First-principles data

According to r²SCAN, ordered Ta<sub>2.5</sub>Nb<sub>2.5</sub>Rh (C2/m) has a ρλ along the worst axis of 16.7 ×10⁻¹⁶ Ω m². At the r²SCAN level, Zr<sub>3</sub>Cu<sub>2</sub>Zn<sub>9</sub> (Immm) shows a ratio of absorption cross-section to particle volume for a small sphere suspended in water at wavelengths of 400 to 700 nm of 18 μm²/μm³ and a ratio of absorption cross-section to particle volume for a small sphere suspended in water at wavelengths of 700 to 1350 nm of 5.5 μm²/μm³. At the r²SCAN level, YHfIr (Pnma) shows a mean atomic volume of 22.1 Å^3/atom. At the r2SCAN with spin–orbit coupling level, BaCa3S4 (P4/mmm) shows a hole-band spin splitting of 0.00 meV, a coefficient α of the SOC-induced valence-band spin splitting of 0.00 eV Å, a magnitude of the conduction-band spin splitting of 0.00 meV and a spin-splitting strength α in the conduction band of 0.00 eV Å.